Q: What does r²SCAN give for Sr substituting for Ca in CaPdCuZn [R3m] (1 in 8)?
A: The density of states within about 0.4 eV of the Fermi level is 0.394 states/eV per atom.

Q: What does GGA-PBEsol give for Ca4Ga8SnGe3 [I4/mmm]?
A: The theoretical band gap is 0.0 eV.

Q: What does PET-OMAD-S (machine-learned potential) give for Y4InSnC2 [P-6m2]?
A: The volume is 22 Å³ per atom.

Task: estimate the r²SCAN result for a Cu-on-Mn substitution in potassium manganese fluoride [I4/mcm] (1 out of 8).
Answer: lattice constant a 5.880 Å, lattice constant c 8.267 Å, mean distance from the doped site to its 6 nearest neighbours 2.064 Å and change in volume per atom -1.280 %

Q: What does r²SCAN give for an Au-on-Ni substitution in barium nickelate [P63mc] (1 out of 6) (remark: doubtful: the cell isn't fully relaxed)?
A: The net spin moment of the cell is 1 μB and the largest spin moment on one atom is 0.587 μB.

Task: estimate the GGA-PBEsol result for CrMn2Ga [Fm-3m] (remark: doubtful).
Answer: density of states within about 0.4 eV of the Fermi level 0.931 states/eV per atom, spin polarisation near the Fermi level -56.21 % and largest spin moment on one atom 0.934 μB

Q: What does OFR2 give for neutral Sn on the Bi site in InSnBi [P3m1] (27-atom host supercell, chemical potentials taken from the elemental phases) (remark: doubtful: it includes the strain energy of another functional's geometry)?
A: The formation energy is 0.0 eV.

Task: estimate the GGA-PBEsol result for the (010) surface of In2CrTeO8 [Cmmm] (10.3-Å-thick slab).
Answer: surface energy 0.6 J/m²

Q: What does r²SCAN+rVV10 give for P substituting for Sn in Cu2ZnSnS4 [I-42m] (1 in 4)?
A: The substitution energy is 1.9 eV.

Q: What does PET-OMAD-S (machine-learned potential) give for Sc12Ir2TeSe3 [P-6]?
A: The shear modulus (Hill average) is 37.48 GPa, the Young's modulus (Hill average) is 97.00 GPa, the highest zone-centre vibration of the computed cell is 275.5 cm⁻¹, the energy of mixing from Sc6IrTe2 and Sc6IrSe2 in the P-62m structure is 2.755 meV/atom, the Poisson's ratio (Hill average) is 0.294 and the longitudinal speed of sound in a polycrystal is 4.642 km/s.

Task: estimate the r²SCAN result for a neutral vacancy on the In sublattice in Y2ScInN4 [Cmmm] (32 atoms/cell) (remark: doubtful: the moment doesn't fit the electron count, so bands are partly filled on this k-mesh).
Answer: net spin moment of the cell 2.382 μB and largest spin moment on one atom 0.281 μB

Q: What does r²SCAN+rVV10 give for the (110) surface of TiWCr2N2 [P4mm] (8.3-Å-thick slab)?
A: The theoretical band gap is 0.0 eV.

Q: What does HSEsol give for a Pb-on-In substitution in ScNi9In2 [C2/m] (1 out of 6) (remark: doubtful: the cell isn't fully relaxed)?
A: The density of states within about 0.4 eV of the Fermi level is 0.340 states/eV per atom, the spin polarisation near the Fermi level is -16.68 %, the net spin moment of the cell is 17.04 μB and the largest spin moment on one atom is 0.843 μB.

Q: What does HISS give for the (100) surface of CaAg2GaS4 [I-42m] (13.6-Å-thick slab) (remark: doubtful: it includes the strain energy of another functional's geometry)?
A: The surface energy is 0.4 J/m².

Task: estimate the HSE result for a neutral vacancy on the Te sublattice (site 5 of 7) in Cd2Hg2Zn3Te7 [Cm] (42-atom host supercell, chemical potentials taken from the elemental phases) (remark: doubtful: it includes the strain energy of another functional's geometry).
Answer: formation energy 1.9 eV

Q: What does r²SCAN+rVV10 give for V substituting for Ti in Sr2HfTiO6 [C2/m] (1 in 4)?
A: The substitution energy is 2.3 eV.

Q: What does HSEsol give for a Pb-on-Mg substitution in magnesium aluminate spinel [Fd-3m] (1 out of 8)?
A: The theoretical widest gap near the Fermi level is 4.187 eV and the theoretical gap between filled and empty levels is 4.187 eV.

Task: estimate the GGA-PBEsol result for Ga substituting for Si (site 4 of 5) in Ta3Si5C8 [Pm] (1 in 10).
Answer: density of states within about 0.4 eV of the Fermi level 0.355 states/eV per atom

Task: estimate the HSE result for Au substituting for Mg in MgZn2Se2Te [Imm2] (1 in 5).
Answer: lattice constant a 4.094 Å, lattice constant b 12.71 Å, lattice constant c 6.011 Å, mean distance from the doped site to its 4 nearest neighbours 2.654 Å and change in volume per atom -0.547 %

Q: What does r²SCAN+rVV10 give for a Zn-on-Ni substitution in shandite Ni3Pb2S2 (1 out of 12) (remark: doubtful)?
A: The substitution energy is 0.6 eV.

Q: What does HSE12s give for the (110) surface of GdCuS2 [P21/c] (9.3-Å-thick slab)?
A: The ionization energy is 5.3 eV.

Q: What does HISS give for the (100) surface of NaMg2AlS4 [I-42m] (6.0-Å-thick slab) (remark: doubtful: it includes the strain energy of another functional's geometry)?
A: The surface energy is 0.8 J/m².

Measurements on PuAl3 (Pm-3m) find a = 4.262 Å (Cu3Au type).
Q: What does GGA-PBEsol give for PuAl3 [Pm-3m]?
A: The lattice constant a is 4.206 Å.

Task: estimate the SevenNet-0 (machine-learned potential) result for a neutral N vacancy (site 1 of 7) in YSc5AlN7 [Cm] (28-atom cell, from the pure elements).
Answer: formation energy 3.8 eV